DFT results

With LDA, we obtain for TaSiC2 (P-4m2) a calculated band gap of 0.00 eV.
With PBEsol, we obtain for hexagonal Au1 C2 Sb1 Ta4 (P-6m2, no. 187) (constrained to the Ta$_4$AuC$_2$As lattice) a density of states within about 0.2 eV of the Fermi level of 0.264 states/eV per atom.